| crystal | space group | case | functional | result |
|---|---|---|---|---|
| NiMnF6 | R-3 | (0001) surface, ending in half a plane of Ni over 3 F | r2SCAN+U | magnetization integrated within the sphere around each topmost Ni atom 1.73 μ_B; magnetization integrated within the sphere around each topmost Mn atom 2.38 μ_B |
| cesium copper tribromide (CsCuBr3) | C2221, No. 20 | (001) surface, top layer a half-occupied layer of CsBr, then Br | r2SCAN+rVV10 | magnetization integrated within the sphere around each topmost Cu atom 0.35 μ_B |
| chromium nickel boride CrNiB3 | Cmcm, No. 63 | (110) surface, top layer a half-occupied layer of Cr, then a half-occupied layer of Cr and Ni | r2SCAN | magnetization integrated within the sphere around each topmost Cr atom 2.68 μ_B |
| manganese indium fluoride MnInF3 | P-1, No. 2 | (100) surface, top layer In, then F | r2SCAN+U+rVV10 | magnetization integrated within the sphere around each topmost Mn atom 4.11 μ_B |
| hafnium iron silicide Hf3Fe2Si3 | Cmcm, No. 63 | (010) surface, top layer 2 Hf, then 2 Si | r2SCAN | magnetization integrated within the sphere around each topmost Fe atom 1.91 μ_B |
| Cs2Mn3Te4 | Ibam | (010) surface, ending in Mn over CsTe2 | r2SCAN+rVV10 | magnetization integrated within the sphere around each topmost Mn atom 4.32 μ_B |
| K2MnP2S6(011) surface | P21/c, No. 14 | top layer KS2, then K | r2SCAN+rVV10 | magnetization integrated within the sphere around each topmost Mn atom 4.37 μ_B |
| layered perovskite potassium tetrafluoromanganate(II) | - | (001) surface, top layer F, then K | r2SCAN+U | magnetization integrated within the sphere around each topmost Mn atom 4.21 μ_B |